Simulation summary

Within PBEsol ΔSCF on r2SCAN+rVV10 geometries, an N atom (bonded to H, C and N, and to Ru of the surface) of intact adsorbed benzotriazole on Ru(0001) (clean surface) (coverage 0.99 per nm²) (remark: its lab check passed, but had no case like this) is found to have an E_B(N 1s) (E_F = 0, calibrated to one experimental line) of 400.51 eV.